Calculated properties

## TiGe3C4 (P3m1)
PBE results
calculated Eg^dir: 1.512 eV

## GaSBr (Pmmn)
revPBE+D3 results
ΔEf: -0.80 eV atom⁻¹

## rock-salt sodium chloride, under uniaxial strain of +3% in the [111] direction, other dimensions fixed
PBEsol results
E_strain: 1.802 meV atom⁻¹
longitudinal stress in uniaxial tension (+) or compression (−): 1.242 GPa

## CuCd2Al (Pm)
PBE results
density of states within about 0.2 eV of the Fermi energy: 0.229 states/eV per atom

## L12 Ni3Pt (Pm-3m), +1.5% biaxial strain in the (001) plane
MEAM (force field) results
E_strain: 4.166 meV atom⁻¹
average of the two in-plane principal stresses (tension taken as positive): 3.651 GPa

## GeO (germanium monoxide) (P4/nmm)
optB86b-vdW results
highest Gamma-point phonon wavenumber of the calculated cell: 476.2 cm⁻¹

## In5PAs4 (I-4)
PBE+D3(BJ) results
average volume per atom: 27.9 Å3/atom

## NaAgSc2Te4 (P4/mmm)
AM05 results
average volume per atom: 26.0 Å3/atom

## InTe (Fm-3m), at 1.5 GPa
PBE results
remark: without LO-TO splitting
highest Γ-point phonon frequency: 88 cm⁻¹

## Ta2Ga3 (P4/m)
PET-OMat-S (machine-learned potential) results
shear modulus (VRH average): 60.22 GPa
E_VRH: 157.4 GPa
elastic tensor component C11: 216.2 GPa
elastic tensor component C12: 96.95 GPa
elastic tensor component C13: 94.03 GPa
elastic tensor component C33: 220.2 GPa

## B2 AuY (Pm-3m)
PBE results
density of states within about 0.2 eV of the Fermi energy: 0.603 states/eV per atom
mean Fermi velocity ⟨vF⟩: 6.003 10⁵ m/s
shear modulus (VRH average): 32.60 GPa
E_VRH: 86.74 GPa
elastic tensor component C11: 126.9 GPa
elastic tensor component C12: 64.37 GPa

## Fe5Ni (C2/m)
PBE results
remark: doubtful: it includes the strain energy of another functional's geometry
ΔEf: 0.01 eV atom⁻¹

## TiS2 (P-3m1), +3% biaxial strain in the (0001) plane
LDA results
lowest optical-branch frequency at the BZ center (negative for an imaginary mode): 160.0 cm⁻¹

## HfTi2GeO8 (Pmm2)
MACE-MPA-0 (machine-learned potential) results
ΔEf: -2.94 eV atom⁻¹

## GeSn5N8 (F-43m), -1.5% uniaxial strain parallel to [001]
HSE06@PBE results
calculated energy gap: 1.48 eV

## Mg3Sn2O5 (I4/mmm)
PBE results
me*: 0.30 mₑ